With DFT (r2SCAN), we obtain for tetragonal Mg-Rh-Al-Sn compound Mg₂Rh₄AlSn (P4/mmm) an unscreened intraband plasma energy of 4.65 eV, a smallest principal Drude plasma energy ħω_p of 4.58 eV, an energy of the lowest plasmon mode of 18.28 eV, a plasmonic quality factor −ε_1/ε_2 at 633 nm of 0.04, a solar absorptance of an opaque sample of 45 % and a visible light transmittance of a 10 nm film of 26 %.
Calculations on hexagonal calcium iridium germanide CaIr₃Ge₂ (P6/mmm) with DFT (r2SCAN) yield an unscreened intraband plasma energy of 6.01 eV, a smallest principal Drude plasma energy ħω_p of 3.19 eV, an energy of the lowest plasmon mode of 18.42 eV, a plasmonic quality factor −ε_1/ε_2 at 633 nm of 0.28, a solar absorptance of an opaque sample of 36 % and a visible light transmittance of a 10 nm film of 30 %.
With DFT (r2SCAN), we obtain for Sc3CNS (P-3m1) an unscreened intraband plasma energy of 2.50 eV, a smallest principal Drude plasma energy ħω_p of 0.18 eV, an energy of the lowest plasmon mode of 14.18 eV, a solar absorptance of an opaque sample of 65 %, a visible light transmittance of a 10 nm film of 46 % and a width of the energy range where the principal components of Re ε differ in sign of 0.38 eV.
With DFT (r2SCAN), we obtain for CaLaPdAg (F-43m) an unscreened intraband plasma energy of 4.57 eV, an energy of the lowest plasmon mode of 9.79 eV, a plasmonic quality factor −ε_1/ε_2 at 633 nm of 0.01, a solar absorptance of an opaque sample of 44 %, a visible light transmittance of a 10 nm film of 33 % and a ⟨ε_2^inter⟩ (800–2500 nm) of 25.
Calculations on Sc4Ru7Ge6 (Im-3m) with DFT (r2SCAN) yield an unscreened intraband plasma energy of 2.26 eV, a solar absorptance of an opaque sample of 45 %, a visible light transmittance of a 10 nm film of 19 % and a ⟨ε_2^inter⟩ (800–2500 nm) of 34.
Calculations on HfZr5Al3 (P63/mcm) with DFT (r2SCAN) yield an unscreened intraband plasma energy of 3.60 eV, a smallest principal Drude plasma energy ħω_p of 3.18 eV, an energy of the lowest plasmon mode of 15.55 eV, a solar absorptance of an opaque sample of 46 %, a visible light transmittance of a 10 nm film of 22 % and a width of the energy range where the principal components of Re ε differ in sign of 0.00 eV.
Calculations on tetragonal Mg-Ag-Au compound Mg₃AgAu₂ (P4/mmm) with DFT (r2SCAN) yield an unscreened intraband plasma energy of 8.14 eV, a smallest principal Drude plasma energy ħω_p of 7.89 eV, an energy of the lowest plasmon mode of 7.82 eV, a plasmonic quality factor −ε_1/ε_2 at 633 nm of 1.7, a solar absorptance of an opaque sample of 15 % and a visible light transmittance of a 10 nm film of 23 %.
With DFT (r2SCAN), we obtain for orthorhombic Y₃GeSe₂ (Immm) an unscreened intraband plasma energy of 4.04 eV, a smallest principal Drude plasma energy ħω_p of 3.85 eV, an energy of the lowest plasmon mode of 16.47 eV, a solar absorptance of an opaque sample of 61 %, a visible light transmittance of a 10 nm film of 47 % and a width of the energy range where the principal components of Re ε differ in sign of 0.00 eV.
With DFT (r2SCAN), we obtain for tetragonal SnGaPdIrSr (P4/nmm) an unscreened intraband plasma energy of 4.56 eV, a smallest principal Drude plasma energy ħω_p of 3.23 eV, an energy of the lowest plasmon mode of 12.38 eV, a plasmonic quality factor −ε_1/ε_2 at 633 nm of 0.56, a solar absorptance of an opaque sample of 36 % and a visible light transmittance of a 10 nm film of 36 %.
Calculations on tetragonal Ru-Zr-In compound Ru₂ZrIn (P4/mmm) with DFT (r2SCAN) yield an unscreened intraband plasma energy of 4.68 eV, a smallest principal Drude plasma energy ħω_p of 4.20 eV, an energy of the lowest plasmon mode of 12.88 eV, a solar absorptance of an opaque sample of 49 %, a visible light transmittance of a 10 nm film of 22 % and a width of the energy range where the principal components of Re ε differ in sign of 0.00 eV.
With DFT (r2SCAN), we obtain for tetragonal Hf-Zr-Co-Pd compound Hf₅Zr₂Co₂Pd (P4/mbm) an unscreened intraband plasma energy of 2.68 eV, a smallest principal Drude plasma energy ħω_p of 2.02 eV, an energy of the lowest plasmon mode of 13.42 eV, a solar absorptance of an opaque sample of 42 %, a visible light transmittance of a 10 nm film of 21 % and a width of the energy range where the principal components of Re ε differ in sign of 0.00 eV.
Calculations on YCoB4 (I4/mmm) with DFT (r2SCAN) yield an unscreened intraband plasma energy of 1.81 eV, an energy of the lowest plasmon mode of 19.79 eV, a solar absorptance of an opaque sample of 51 %, a visible light transmittance of a 10 nm film of 25 %, a width of the energy range where the principal components of Re ε differ in sign of 0.00 eV and a ⟨ε_2^inter⟩ (800–2500 nm) of 21.
With DFT (r2SCAN), we obtain for orthorhombic Ca-Ir-Al compound Ca₂Ir₂Al (Immm) an unscreened intraband plasma energy of 4.10 eV, a smallest principal Drude plasma energy ħω_p of 2.80 eV, an energy of the lowest plasmon mode of 6.43 eV, a plasmonic quality factor −ε_1/ε_2 at 633 nm of 0.01, a solar absorptance of an opaque sample of 50 % and a visible light transmittance of a 10 nm film of 34 %.
Calculations on orthorhombic Ni-In compound NiIn₃ (Pnma) with DFT (r2SCAN) yield an unscreened intraband plasma energy of 5.19 eV, a smallest principal Drude plasma energy ħω_p of 4.77 eV, an energy of the lowest plasmon mode of 11.88 eV, a plasmonic quality factor −ε_1/ε_2 at 633 nm of 0.49, a solar absorptance of an opaque sample of 29 % and a visible light transmittance of a 10 nm film of 16 %.
With DFT (r2SCAN), we obtain for cubic Mn-V-Al compound Mn₂VAl (Fm-3m) an unscreened intraband plasma energy of 4.25 eV, an energy of the lowest plasmon mode of 16.09 eV, a solar absorptance of an opaque sample of 48 %, a visible light transmittance of a 10 nm film of 25 % and a ⟨ε_2^inter⟩ (800–2500 nm) of 19.
With DFT (r2SCAN), we obtain for tetragonal Ti-Zn-Ga compound Ti₃ZnGa₂ (P4/mmm) an unscreened intraband plasma energy of 3.73 eV, a smallest principal Drude plasma energy ħω_p of 2.32 eV, an energy of the lowest plasmon mode of 15.65 eV, a solar absorptance of an opaque sample of 45 %, a visible light transmittance of a 10 nm film of 26 % and a width of the energy range where the principal components of Re ε differ in sign of 0.00 eV.
With DFT (r2SCAN), we obtain for cubic zirconium zinc nitride Zr₄Zn₂N (Fd-3m) an unscreened intraband plasma energy of 1.69 eV, an energy of the lowest plasmon mode of 15.54 eV, a solar absorptance of an opaque sample of 45 %, a visible light transmittance of a 10 nm film of 23 % and a ⟨ε_2^inter⟩ (800–2500 nm) of 34.
With r2SCAN+rVV10, we obtain for K2Hg2Bi (Immm) an unscreened intraband plasma energy of 4.02 eV, a smallest principal Drude plasma energy ħω_p of 0.45 eV, an energy of the lowest plasmon mode of 7.33 eV, a solar absorptance of an opaque sample of 52 %, a visible light transmittance of a 10 nm film of 24 % and a width of the energy range where the principal components of Re ε differ in sign of 1.75 eV.
With DFT (r2SCAN), we obtain for MoCu5 (P4/mmm) an unscreened intraband plasma energy of 6.60 eV, a smallest principal Drude plasma energy ħω_p of 5.19 eV, an energy of the lowest plasmon mode of 12.34 eV, a plasmonic quality factor −ε_1/ε_2 at 633 nm of 0.78, a solar absorptance of an opaque sample of 29 % and a visible light transmittance of a 10 nm film of 26 %.
Calculations on orthorhombic titanium iridium germanide TiIrGe (Pnma) with DFT (r2SCAN) yield an unscreened intraband plasma energy of 2.59 eV, a smallest principal Drude plasma energy ħω_p of 2.26 eV, an energy of the lowest plasmon mode of 21.26 eV, a solar absorptance of an opaque sample of 47 %, a visible light transmittance of a 10 nm film of 21 % and a width of the energy range where the principal components of Re ε differ in sign of 0.00 eV.
Calculations on orthorhombic Hf-Zr-Cu compound HfZrCu₆ (Pmm2) with DFT (r2SCAN) yield an unscreened intraband plasma energy of 4.25 eV, a smallest principal Drude plasma energy ħω_p of 3.61 eV, an energy of the lowest plasmon mode of 14.30 eV, a solar absorptance of an opaque sample of 43 %, a visible light transmittance of a 10 nm film of 27 % and a width of the energy range where the principal components of Re ε differ in sign of 0.00 eV.
Calculations on orthorhombic Zr-Au-In compound ZrAu₆In (Pmm2) with DFT (r2SCAN) yield an unscreened intraband plasma energy of 4.20 eV, a smallest principal Drude plasma energy ħω_p of 3.74 eV, an energy of the lowest plasmon mode of 11.42 eV, a plasmonic quality factor −ε_1/ε_2 at 633 nm of 0.06, a solar absorptance of an opaque sample of 38 % and a visible light transmittance of a 10 nm film of 23 %.
Calculations on monoclinic lanthanum zinc germanide La₂Zn₂Ge (C2/m) with DFT (r2SCAN) yield an unscreened intraband plasma energy of 1.59 eV, a smallest principal Drude plasma energy ħω_p of 1.40 eV, an energy of the lowest plasmon mode of 12.68 eV, a solar absorptance of an opaque sample of 42 %, a visible light transmittance of a 10 nm film of 18 % and a width of the energy range where the principal components of Re ε differ in sign of 0.00 eV.
Calculations on cubic Zr-Pt-Cu-Zn compound ZrPtCuZn (F-43m) with DFT (r2SCAN) yield an unscreened intraband plasma energy of 4.64 eV, an energy of the lowest plasmon mode of 13.93 eV, a plasmonic quality factor −ε_1/ε_2 at 633 nm of 0.03, a solar absorptance of an opaque sample of 45 %, a visible light transmittance of a 10 nm film of 39 % and a ⟨ε_2^inter⟩ (800–2500 nm) of 30.